[vdW-DF2] cubic niobium-three-tin, cobalt replacing tin (Co_Sn), 1 of 8 replaced: substitutional energy = 0.22 eV
[PET-OMat-S (machine-learned potential)] monoclinic Ga2B3P5 in Cm: volume per atom = 14.9 A^3/atom
[r²SCAN] triclinic AgC2N2H4S in P-1, zinc replacing silver (Zn_Ag), 1 of 6 replaced: total spin magnetic moment of the cell = 1 μ_B, maximum site-projected spin moment = 0.066 μ_B
[r2SCAN+D3(BJ)] orthorhombic PtSc3C in Imma, neutral platinum-on-scandium antisite (Pt_Sc) (15-fold site), simulation box of 30 atoms: mean density of states in a window of roughly ±0.4 eV centred on E_F = 0.630 states/eV per atom
[r²SCAN] hexagonal Ni12Pt2Si7 in P-6, cobalt replacing nickel (Co_Ni) (site 4 of 4), 4.17% Co-doped: mean density of states in a window of roughly ±0.4 eV centred on E_F = 0.419 states/eV per atom, spin polarization near E_F = -3.45 %, total spin magnetic moment of the cell = 1.059 μ_B, maximum site-projected spin moment = 1.174 μ_B
[GGA-PBEsol] Sn2SO3 in R-3m: average electron effective mass = 0.29 m₀
[r2SCAN+SOC] monoclinic MoZrPdSe6 in Cm, neutral selenium monovacancy (V_Se) (site 4 of 6), vs. pure elements, 27 atoms/cell (remark: doubtful: it includes the strain energy of another functional's geometry): formation energy = 0.87 eV
[HSE] tetragonal PtLaGe3 (100) surface in I4mm, 6.7 Å thick film: electron work function = 4.03 eV